Calculations on Sn6SiGe3 [Imm2] with N12 (remark: doubtful: it includes the strain energy of another functional's geometry) yield an excess enthalpy over a mechanical mixture of Imm2 Sn<sub>3</sub>Si<sub>2</sub> and Imm2 Sn<sub>3</sub>Ge<sub>2</sub> of 1.303 meV per atom.